Simulation summary

pyrochlore Lu2Zr2O7 (space group Fd-3m), (331) surface | r2SCAN | E_surf: 1.05 J/m^2
monoclinic manganese tantalum telluride (MnTa2Te6) (space group C2/m, No. 12), (2 0 -1) face | r2SCAN+rVV10 | E_surf: 0.22 J/m^2
(1 1 1) orthorhombic Mo2BC surface (space group Cmcm, No. 63) | r2SCAN | E_surf: 1.86 J/m^2
Ca3Cu2Al7 (space group R-3m), (02-21) surface | r2SCAN | E_surf: 1.05 J/m^2
monoclinic bismuth tantalum oxide (Bi7Ta3O18) (space group C2/m, No. 12), (2 0 -1) face | r2SCAN | E_surf: 0.65 J/m^2
(0 1 0) orthorhombic AgC4N3 surface (space group Ima2, No. 46) | r2SCAN+rVV10 | E_surf: 0.16 J/m^2
ZnIn2SnO6 (space group R3), (10-17) surface | r2SCAN+rVV10 | E_surf: 1.42 J/m^2
ScNb4C4 (space group I4/m), (100) surface | r2SCAN | E_surf: 2.40 J/m^2
monoclinic scandium zirconium selenide (ScZrSe6) (space group Pm, No. 6), (0 0 1) face | r2SCAN+rVV10 | E_surf: 0.17 J/m^2
Pb3GeO5 (space group P21), (101) surface | r2SCAN | E_surf: 0.31 J/m^2
monoclinic hafnium titanium carbide (HfTi5C3) (space group C2/m, No. 12), (1 1 1) face | r2SCAN | E_surf: 2.49 J/m^2
(1 0 3) tetragonal MgBeSi2P4 surface (space group I-4, No. 82) | r2SCAN (remark: may be polar) | E_surf: 1.05 J/m^2